Computed values

* NaBaAlS3 (#62): r2SCAN energy spacing of the two uppermost valence bands 0.00 eV
* KCdAsO4 (#148): r2SCAN energy spacing of the two uppermost valence bands 0.00 eV
* SrAl2B28 (#1): r2SCAN energy spacing of the two uppermost valence bands 0.07 eV
* T2-MgAl2C2 (P-3m1): r2SCAN energy spacing of the two uppermost valence bands 0.17 eV
* LiGeSbSe3 (#156): r2SCAN energy spacing of the two uppermost valence bands 0.72 eV
* C5H11NO5S (#2): r2SCAN+rVV10 energy spacing of the two uppermost valence bands 0.01 eV
* Fr2NaAcCl6 (#225): r2SCAN+rVV10 energy spacing of the two uppermost valence bands 0.00 eV
* RbAuSe2 (#127): r2SCAN+rVV10 energy spacing of the two uppermost valence bands 0.24 eV
* C10H16ClNO4 (P21/m): r2SCAN+rVV10 energy spacing of the two uppermost valence bands 0.00 eV
* LaSbO3 (#160): r2SCAN energy spacing of the two uppermost valence bands 0.02 eV
* PrTbNBr3 (C2/m): r2SCAN+rVV10 energy spacing of the two uppermost valence bands 0.37 eV
* silver bismuth tungstate (#12): r2SCAN energy spacing of the two uppermost valence bands 0.02 eV
* Ho2(CO3)(OH)4 (#14): r2SCAN+rVV10 energy spacing of the two uppermost valence bands 0.00 eV
* C16H16N2O4 (P-1): r2SCAN+rVV10 energy spacing of the two uppermost valence bands 0.00 eV
* hexagonal lithium potassium sulfate: r2SCAN energy spacing of the two uppermost valence bands 0.00 eV
* RbLiPdF6 (#149): r2SCAN energy spacing of the two uppermost valence bands 0.00 eV